{"formula": "high-temperature hexagonal BaAl2O4", "case": "Pb(Al) defect, with 25% lead", "xc": "r2SCAN+rVV10", "net μ_spin per cell [μ_B]": 1, "maximum site-projected spin moment [μ_B]": 0.215}
{"formula": "monoclinic H4CoO2Br2", "sg": "C2/m", "case": "neutral O(i) defect, 27-atom supercell", "xc": "r2SCAN meta-GGA", "net μ_spin per cell [μ_B]": 9, "maximum site-projected spin moment [μ_B]": 2.642}
{"formula": "tetragonal CrPd9Cu2", "sg": "P4/mmm", "case": "neutral Pd(Cr) defect, 48-atom supercell", "xc": "GGA-PBEsol", "remark": "not the ground state; doubtful", "net μ_spin per cell [μ_B]": 7.949}
{"formula": "Cu2ZnSiS4", "sg": "Pmn21", "case": "Cr substituting for Zn, 1 in 4", "xc": "r2SCAN meta-GGA", "net μ_spin per cell [μ_B]": 4, "maximum site-projected spin moment [μ_B]": 3.485}
{"formula": "hexagonal InGaSTe", "sg": "P-6m2", "case": "As(Te) defect, 1 in every 8 substituted", "xc": "r2SCAN+D3(BJ)-ATM", "remark": "doubtful", "net μ_spin per cell [μ_B]": 0.000, "maximum site-projected spin moment [μ_B]": 0.000}
{"formula": "pyrite-type GeN2", "case": "Br(Ge) defect, 1 in every 8 substituted", "xc": "rMS-RPBEl", "net μ_spin per cell [μ_B]": 1, "maximum site-projected spin moment [μ_B]": 0.253}
{"formula": "monoclinic SrVP2O8", "sg": "C2/m", "case": "N(O) defect (site 2 of 3), 1 in every 24 substituted", "xc": "GGA-PBEsol", "net μ_spin per cell [μ_B]": 2, "maximum site-projected spin moment [μ_B]": 0.631}
{"formula": "trigonal NaSrVF6", "sg": "P312", "case": "neutral F(i) defect, 27-atom supercell", "xc": "r2SCAN meta-GGA", "net μ_spin per cell [μ_B]": 5, "maximum site-projected spin moment [μ_B]": 1.429}